Computed values

## Nb14S5 (Pnma)
PBEsol results
modulus of rigidity: 92 GPa
E: 239 GPa

## AgSbTe (C2/m)
r2SCAN results
modulus of rigidity: 13 GPa
E: 33 GPa

## ordered Zr0.75Ti0.25N (Cmmm)
r2SCAN results
modulus of rigidity: 163 GPa
E: 406 GPa

## tricalcium aluminate (Ca3Al2O6) (I4/mmm)
r²SCAN+rVV10 results
modulus of rigidity: 81 GPa
E: 207 GPa
observed: Ca3Al2O6 (Pa-3): Young's modulus 145 GPa

## Ag2RuBr6 (R-3)
r²SCAN+rVV10 results
modulus of rigidity: 9 GPa
E: 23 GPa

## La4Sb3S (R-3m)
r2SCAN results
modulus of rigidity: 35 GPa
E: 87 GPa

## Y24Cu7CoO48 (P-1)
r²SCAN+U results
modulus of rigidity: 68 GPa
E: 178 GPa

## Ag2InTe3 (Cc)
r2SCAN results
modulus of rigidity: 9 GPa
E: 25 GPa

## Zn4P6ON12 (I-43m)
r²SCAN+rVV10 results
modulus of rigidity: 90 GPa
E: 230 GPa

## Bi7TiSb24S48 (Cm)
r²SCAN+rVV10 results
modulus of rigidity: 17 GPa
E: 44 GPa

## SrPd2Zn3 (Cmcm)
r2SCAN results
modulus of rigidity: 26 GPa
E: 70 GPa

## Sc3ZrO (Cm)
r2SCAN results
modulus of rigidity: 49 GPa
E: 124 GPa